First-principles data

orthorhombic Si2Se in Cmcm, No. 63 | HSE06+D3 | calculated smallest direct gap: 0.41 eV | calculated band gap with SOC: 0.40 eV | mass per unit volume: 3.41 g/cm³ | energy relative to competing phases: 53 meV per atom
CsTbS2 in P63/mmc | DFT-HSE06 (remark: 4f levels left out) | calculated smallest direct gap: 3.73 eV